Computed values

Q: What does r2SCAN meta-GGA give for a Zn atom (with a share of the trapped electrons; neighbours O at 1.92, 2.04 and 2.10 Å; nearest metal In at 2.52 Å; 4.68 Å from the defect) at an O vacancy holding one H (charge -1; as H on metal; the missing O was bonded to 1 In, 1 Ga and 2 Zn; nearest metals Ga at 1.5 Å, Zn at 1.9 Å, Zn at 2.6 Å, In at 2.7 Å and Ga at 3.6 Å) in In-Ga-Zn oxide (amorphous, 1:3:2 metal atomic ratio) (remark: such values missed their lab check; a learned potential made the glass; it may ionize in a larger cell; metals trap two of the electrons, and in HSE06 such forms are almost never as stable as charge +1)?
A: The electric quadrupole interaction constant C_Q(⁶⁷Zn) is -21.2 MHz and the ηQ is 0.79.

Q: What does r2SCAN+rVV10 give for wz-AlN:Zn,Si with 8.33% Zn and 8.33% Si as percentages of all cation sites ((0001) film, 0% epitaxial strain, one Al40Zn4Si4N48 SQS supercell, single-domain state) (remark: not checked against measurements)?
A: The stiffness tensor element c11 is 396 GPa, the stiffness tensor element c12 is 139 GPa, the stiffness tensor element c13 is 108 GPa, the stiffness tensor element c33 is 381 GPa and the stiffness tensor element c44 is 116 GPa.

Q: What does rev-vdW-DF2//r2SCAN+rVV10 give for the reaction Mo(cht)(CO)3 → C10H7MoO3* + H* (by C-H scission, with the H going to the surface's N; Mo(cht)(CO)3 = tricarbonyl(cycloheptatriene)molybdenum) on bare TiN(100) surface (1.16 nm² surface unit cell) (remark: not checked against measurements)?
A: The reaction energy from the separated reactants to the adsorbed products, with the surface annealed is -0.32 eV.

Q: What does scalar-relativistic ωB97M-V give for an isolated pair of neutral Cl and Zn atoms (lowest electronic state found, relative to the separate atoms) (remark: not checked against measurements)?
A: The energy relative to the separated atoms at R = 0.5 Å is 990.4 eV, the energy relative to the separated atoms at R = 0.6 Å is 543.2 eV, the energy relative to the separated atoms at R = 0.7 Å is 301.8 eV, the energy relative to the separated atoms at R = 0.8 Å is 177.4 eV, the energy relative to the separated atoms at R = 0.9 Å is 110.1 eV and the energy relative to the separated atoms at R = 1 Å is 70.66 eV.

Task: estimate the CCSD(T)//ωB97X-D3(BJ) result for the gas-phase dissociative electron attachment e⁻ + BCl(NMe2) → BCl + NMe2⁻ (remark: not checked against measurements).
Answer: 0 K thermochemical threshold energy 3.06 eV

Q: What does LAK on r2SCAN geometries give for a Ga atom (bonded to 4 O; 2.59 Å from the defect) at interstitial H (charge -1; as a hydroxyl; nearest metals Ga at 2.4 Å, Ga at 2.5 Å, Ga at 2.5 Å, Ga at 2.6 Å and Ga at 2.7 Å) in amorphous Ga2O3 (remark: such values missed their lab check; a learned potential made the glass; metals trap two of the electrons, and in HSE06 such forms are almost never as stable as charge +1; includes a lasting rearrangement of the glass)?
A: The C_Q (e²qQ/h) of ⁷¹Ga is 19.9 MHz.

Task: estimate the rev-vdW-DF2//r2SCAN+rVV10 result for the reaction GeH3CH3(g) → GeH2CH3* + H* (dissociative adsorption) at the two atoms of one dimer (bare Si and bare Si) on otherwise Cl-covered Si(001) with a (2×1) reconstruction (surface cell area 2.36 nm²) (remark: not checked against measurements).
Answer: adsorption energy of the reactant before it reacts (negative values mean binding) -0.79 eV and reaction energy relative to the separated reactants -2.43 eV

Task: estimate the r2SCAN ΔSCF on HSE06 geometries result for an O atom (bonded to 2 Si at 1.59 to 1.60 Å with an angle of 147°; 5.8 Å into the amorphous SiO2 from the interface) in a stack of nitrided SiO2 on Si(110) (remark: atoms' shifts narrowly missed their lab check; one small model of the interface).
Answer: O 1s binding energy shift relative to the average inside the amorphous SiO2 -0.09 eV

Q: What does PBEsol on HSE06 geometries give for interstitial H in 3C-carborundum (3C polytype, charge 0, spin 1/2, about Cs symmetry, nucleus: Si with 4 C at 1.87 to 1.90 Å, 2.71 Å from the atom with the most spin, mean of 3 alike) (remark: this charge is never the stable one; the cell is far too small for this state)?
A: The integrated spin magnetization in the atom's Voronoi volume is 0.018 electrons.

Q: What does PBEsol on r2SCAN geometries give for the extrinsic stacking fault on (111) in Au [Fm-3m] (remark: not checked against measurements)?
A: The fault energy per unit area is 33.5 mJ/m².

Task: estimate the r2SCAN+rVV10 result for H2O adsorbed on a full inhibitor layer of (dimethylamino)trimethylsilane (bound by SiMe3(NMe2) + H* → SiC3H9* + C2H7N; 2.5 per nm²) on amorphous HfO2 with 6.7 OH/nm² (1.19 nm² surface unit cell) (remark: one patch of a glass that a learned potential made).
Answer: closest O···Hf contact, O of the molecule to Hf of the surface 2.38 angstrom, closest H···O contact, H of the molecule to O of the surface 1.83 angstrom and Bader net charge of the adsorbate -0.01 e

Task: estimate the scalar-relativistic ωB97M-V result for an isolated neutral Be–Hf atom pair (lowest state found, classical two-body scattering using the repulsive portion of V(R), COM collision energy) (remark: not checked against measurements).
Answer: MTCS at 100 eV 2.35 Å², MTCS at 300 eV 1.31 Å², MTCS at 1000 eV 0.611 Å² and MTCS at 3000 eV 0.269 Å²

Q: What does ωB97X-D3(BJ) give for the gas-phase ligand exchange B(CH3)3 + Zn(C2H5)2 → B(CH2CH3)(CH3)2 + Zn(C2H5)(CH3)?
A: The length of the newly formed B–C bond in the first product is 1.58 angstrom, the MBO of the newly formed B–C bond in product 1 is 1.11, the B Hirshfeld charge (first product) is 0.20 e, the newly formed Zn–C bond distance in product 2 is 1.94 angstrom, the MBO of the newly formed Zn–C bond in product 2 is 1.01 and the net charge on Zn in the second product from Hirshfeld population analysis is 0.48 e.

Q: What does transition-state theory on rev-vdW-DF2//r2SCAN+rVV10 give for Hf(NO3)4 adsorbed on a full inhibitor layer of (dimethylamino)trimethylsilane (bound by SiMe3(NMe2) + H* → SiC3H9* + C2H7N; 2.8 per nm²), less one molecule per cell, on amorphous SiO2 with 4.1 OH/nm² (1.45 nm² surface unit cell) (remark: not checked against measurements; one patch of a glass that a learned potential made; the slab has a lower form; with estimated vibrations)?
A: The Arrhenius parameter Ea of molecular desorption at 250 °C is 0.74 eV, the log10(k_des/s⁻¹) for molecular desorption at 150 °C is 11.3 and the log10(k_des/s⁻¹) for molecular desorption at 250 °C is 13.0.

Q: What does transition-state theory on HSE06-D3(BJ)//r2SCAN+rVV10 give for the reaction B2H6 → B2H6* (in which its B-H bond parts) on amorphous Al2O3 with 7.2 OH per nm² (1.11 nm² cell, gas at 10 Pa) (remark: r2SCAN+rVV10 missed its lab check on sticking probabilities; includes a surface proton's move; one patch of a glass that a learned potential made; other bonds change too; the product can fall back, so it assumes a further step that takes 1 s; the slab has a lower form; with estimated vibrations)?
A: The log10 of the net rate per site in s⁻¹ at 150 °C, ignoring competing reactions is -0.8, the log10 of the net rate per site in s⁻¹ at 250 °C, ignoring competing reactions is -3.0, the log10 of the net rate per site in s⁻¹ at 350 °C, ignoring competing reactions is -4.5 and the log10 of the net rate per site in s⁻¹ at 450 °C, ignoring competing reactions is -5.6.

Q: What does optB88-vdW//rev-vdW-DF2 give for the reaction Mo(CH3NCH2)(N(CH3)2)* → Mo(N(CH3)2)* + CH3NCH2* on Si-terminated tetragonal MoSi2(112) (remark: this method puts whole depositions too far uphill)?
A: The reaction energy with each species adsorbed separately is 0.47 eV.

Task: estimate the B3LYP-D4/C-PCM result for the second transition state (TS2) for breaking the Si-N bond of the Si3N4 model cluster Si(NH2)3-NH2 with HF in water (3 further explicit waters, etchant at 1 mol/L, associative path; at this point: Si-N breaks).
Answer: d(Si–N) for the bond to the leaving group 2.879 angstrom and imaginary-mode frequency νi (magnitude) 82 1/cm

Task: estimate the r2SCAN meta-GGA result for host Al-O bond close to the interface of an amorphous Al2O3 film on amorphous In3GaZn2O8 (2.8 Å into the amorphous Al2O3 from interface 2, total charge 0, reaction: Al-O + H2O → Al-OH + H-O) (remark: one path at one site in one model; the bonds that change differ from those named; may include a change elsewhere in the stack; only H's modes are counted, with one too many at the saddle; not checked against measurements).
Answer: change in forward barrier height due to zero-point energy, for hydrogen -0.096 eV, ZPE correction to the forward barrier (D) -0.068 eV, zero-point vibrational energy correction to the reverse activation barrier, ordinary hydrogen (¹H) -0.109 eV, zero-point correction to the reverse barrier with deuterium -0.077 eV, ZPE correction to the reaction energy (H) 0.013 eV and reaction-energy shift from zero-point motion for ²H 0.009 eV

Q: What does transition-state theory with Eckart tunneling on ωB97M-V//ωB97X-D3(BJ) give for the gas-phase silylation RuCp2 + SiH4 → Ru(SiH3)Cp + CpH (remark: not checked against measurements; in ωB97M-V at 300 °C it's limited by the products' separation, so only an upper bound)?
A: The log10 of the reaction efficiency k/k_coll at 100 °C in the high-pressure limit is -42.1, the log10 of the reaction efficiency k/k_coll at 200 °C in the high-pressure limit is -32.4, the log10 of the reaction efficiency k/k_coll at 300 °C in the high-pressure limit is -26.1 and the log10 of the reaction efficiency k/k_coll at 400 °C in the high-pressure limit is -21.6.

Task: estimate the transition-state theory with Eckart tunneling on ωB97M-V//ωB97X-D3(BJ) result for the gas-phase reaction CH3C(O)OH + cyclo[NHSiH2NHSiH2] → CH3C(O)OSiH2NHSiH2NH2 (second reactant: a molecular model of a silazane ring of two Si; surface modeled: silicon nitride) (remark: not checked against measurements; a structure keeps a stray imaginary mode; overstated, as the saddle lies below the reactants).
Answer: log10 of the bimolecular rate constant in cm³/(molecule·s) at 100 °C (high-pressure limit) -12.1, log10 of the bimolecular rate constant in cm³/(molecule·s) at 200 °C (high-pressure limit) -12.7, log10 of the bimolecular rate constant in cm³/(molecule·s) at 300 °C (high-pressure limit) -13.0 and log10 of the bimolecular rate constant in cm³/(molecule·s) at 400 °C (high-pressure limit) -13.3

Q: What does LAK on r2SCAN geometries give for a Zn atom (bonded to 4 O; 2.33 Å from the defect) at interstitial H (charge -1; as a hydroxyl; nearest metals Zn at 2.3 Å, Zn at 2.5 Å, In at 2.7 Å, In at 2.9 Å and In at 2.9 Å) in amorphous In-Zn oxide (In:Zn = 2:1) (remark: such values missed their lab check; a learned potential made the glass; it may ionize in a larger cell; metals trap two of the electrons, and in HSE06 such forms are almost never as stable as charge +1; includes a lasting rearrangement of the glass)?
A: The electric quadrupole interaction constant C_Q(⁶⁷Zn) is 38.5 MHz.

Q: What does HSE06 on r2SCAN geometries give for an In atom (bonded to 5 O at 2.06 to 2.23 Å) in amorphous In-Ga-Zn oxide (In:Ga:Zn = 3:1:2) (defect-free, quenched sample 3) (remark: such values missed their lab check, which had only other elements; a learned potential made the glass)?
A: The C_Q(¹¹⁵In) is 202 MHz.

Task: estimate the B3LYP-D4/C-PCM result for the first transition state in the aqueous cleavage of the Si-Ge bond of Si(GeH3)2F-GeH3 (a cluster model of SiGe) by OH⁻ (3 further explicit waters, etchant at 1 mol/L, associative path; at this point: Si-O forms and 2 H transfers).
Answer: d(Si–Ge) for the bond to the leaving group 2.392 angstrom, imaginary-mode frequency νi (magnitude) 894 1/cm, forming Si–O bond distance 2.549 angstrom and angle of the bond being formed to the leaving-group bond 78 deg

Q: What does r2SCAN meta-GGA give for a vacant O site near the interface of (001)-oriented monoclinic ZrO2 on amorphous SiO2 (depth 1.5 Å into m-ZrO2 measured from interface 1, 3 Zr neighbours) (remark: one site in one model; includes a wider rearrangement of the stack; the same calculation in HSE06 missed its lab check)?
A: The trap level Et(+2/+1) above EV of monoclinic ZrO2 is 2.66 eV.

Q: What does HSE06 hybrid DFT give for N on O's site in amorphous In-Zn oxide (In:Zn = 5:1) (at an O site originally bonded to Zn at 2.07 Å, In at 2.16 Å, In at 2.19 Å, In at 2.33 Å) (remark: a learned potential made the glass; not checked against measurements, and a related check on crystals missed; the RPA puts such levels lower in energy; one site in one model; includes a lasting rearrangement of the glass)?
A: The trap depth Ec − Et (1−/1+) is 0.37 eV.

Q: What does PBEsol ΔSCF on r2SCAN+rVV10 geometries give for an N atom (bonded to 2 H and N; donating an H bond to O) of intact adsorbed N2H4 on (2×2)-O/Ru(0001) (0.25 ML, hcp hollow) (adsorbed at a surface density of 0.99 × 10¹⁴ per cm²)?
A: The N 1s core-level binding energy relative to EF (calibrated against one experimental peak) is 399.33 eV.

Task: estimate the r2SCAN+rVV10 result for AlN (wurtzite), Lu content 33.3% of cation sites ((0001) film, equibiaxial strain +1%, one SQS realization, cell contents Al32Lu16N48).
Answer: cell volume divided by the number of cation sites 24.47 Å^3, c/a ratio 1.511, internal parameter u averaged over the cell 0.3976 and (σxx + σyy)/2 with z along the plane normal, tensile positive 2.7 GPa

Q: What does r2SCAN+rVV10 in VASP give for F2 adsorbed on the chlorine-terminated Si0.5Ge0.5(100) surface with a (2×1) dimer reconstruction and a single Cl on each dimer atom (molecularly adsorbed at 0.82 per nm²) (remark: not checked against measurements; one random arrangement of the alloy; at best metastable, as a reacted form is lower in r2SCAN+rVV10)?
A: The binding energy to the surface (negative if bound) is -0.16 eV.

Task: estimate the r2SCAN meta-GGA result for HfO2:(Sc,Ta) in the polar Pca2₁ phase, on 12.5% and 12.5% of cation sites respectively (zero external stress, one Hf24Sc4Ta4O64 SQS supercell, one domain, index 1 for the long axis and 3 for the polar axis, pointing along P relative to fluorite) (remark: not checked against measurements).
Answer: piezoelectric coefficient d33 -1.5 pm/V, piezoelectric coefficient d31 -5.2 pm/V, piezoelectric coefficient d32 -1.8 pm/V, piezoelectric coefficient d15 -4.5 pm/V, piezoelectric coefficient d24 6.7 pm/V and d33,f (clamped film, along c) -3.30 pm/V

Task: estimate the rev-vdW-DF2 result for an antiparallel bilayer of GaSe-type AlTe on InSe in AbbA CbbC stacking (sites labeled bottom to top, uppercase for anions and lowercase for cations, strained to the same lattice parameter) (remark: not checked against measurements).
Answer: valence-band maximum (VBM) vs. vacuum above the slab -5.371 eV and CB edge position vs. top vacuum level -4.406 eV

Task: estimate the RPBE result for a single molybdenum atom adsorbed on the Al-terminated (001) facet of C2/m-structured Al8Mo3 (ideally cleaved surface, lowest-energy termination, cell angle β = 101°) (remark: the same calculation in r2SCAN missed its lab check on pure metals' adatoms; uses lower magnetic states in which it wasn't relaxed).
Answer: hopping barrier along [0-10] 1.17 eV and diffusion activation energy Q = E_f + Em along [0-10], stoichiometric crystal at 300 °C 1.82 eV

Task: estimate the r2SCAN-D4//ωB97X-D3(BJ) result for the gas-phase ion-pair formation e⁻ + Zn(dmae)2 → Zn(dmae)⁻ (rearranged) + dmae⁺ (rearranged) + e⁻ (dmae: 2-dimethylaminoethoxo) (remark: not checked against measurements).
Answer: 0 K thermochemical threshold energy 7.93 eV